Simulation summary

With r2SCAN+U, we obtain for orthorhombic NiMnO2(OH) (Cmc21, no. 36) (temp. 600 K) a cubic anharmonic force as a percentage of the harmonic force at classical thermal displacements of 24, a Γ_4ph as a percentage of Γ_total for heat-carrying phonons of 10 and a percent of lattice heat conduction due to interband phonon tunneling of 5. Calculations on orthorhombic CaMg2Ti2O7 (Cmc21, no. 36) (temp. 300 K) with DFT-r2SCAN yield a cubic anharmonic force as a percentage of the harmonic force at classical thermal displacements of 14, a Γ_4ph as a percentage of Γ_total for heat-carrying phonons of 9 and a percent of lattice heat conduction due to interband phonon tunneling of 26. With r2SCAN+U, we obtain for orthorhombic Mg3VO4 (Cmmm, no. 65) (temp. 300 K) a cubic anharmonic force as a percentage of the harmonic force at classical thermal displacements of 13, a Γ_4ph as a percentage of Γ_total for heat-carrying phonons of 7 and a percent of lattice heat conduction due to interband phonon tunneling of 1. Calculations on rhombohedral Sr6CdHf(BO3)6 (R-3, no. 148) (temp. 300 K) with DFT-r2SCAN yield a cubic anharmonic force as a percentage of the harmonic force at classical thermal displacements of 14, a Γ_4ph as a percentage of Γ_total for heat-carrying phonons of 11 and a percent of lattice heat conduction due to interband phonon tunneling of 27. With r2SCAN+rVV10, we obtain for hexagonal Ba2Mg2As2O (P63/mmc, no. 194) (temp. 600 K) a cubic anharmonic force as a percentage of the harmonic force at classical thermal displacements of 25, a Γ_4ph as a percentage of Γ_total for heat-carrying phonons of 15 and a percent of lattice heat conduction due to interband phonon tunneling of 6. Calculations on AuAlS2 (R-3m) (at 300 K) with DFT-r2SCAN yield a cubic anharmonic force as a percentage of the harmonic force at classical thermal displacements of 16, a Γ_4ph as a percentage of Γ_total for heat-carrying phonons of 16 and a percent of lattice heat conduction due to interband phonon tunneling of 1. Calculations on Ba3CaFe2O9 (P63/mmc) (at 300 K) with r2SCAN+U yield a cubic anharmonic force as a percentage of the harmonic force at classical thermal displacements of 15, a Γ_4ph as a percentage of Γ_total for heat-carrying phonons of 10 and a percent of lattice heat conduction due to interband phonon tunneling of 14. Calculations on rhombohedral VMoF6 (R-3, no. 148) (temp. 600 K) with r2SCAN+U yield a cubic anharmonic force as a percentage of the harmonic force at classical thermal displacements of 27, a Γ_4ph as a percentage of Γ_total for heat-carrying phonons of 18 and a percent of lattice heat conduction due to interband phonon tunneling of 12.